self-trapped holes (a peroxide at charge +2) in amorphous InGaZnO4 (cooled at 3 K/ps), on atoms within a few Å of an O site at the top of the valence band, originally bonded to Ga at 1.80 Å, Zn at 1.91 Å, Zn at 1.98 Å
functional: DD-PBE0
remark: a learned potential made the glass; not checked against measurements, and a related check on crystals missed; a single hole may be bound too weakly; one site in one model
effective U parameter (correlation energy): -0.32 eV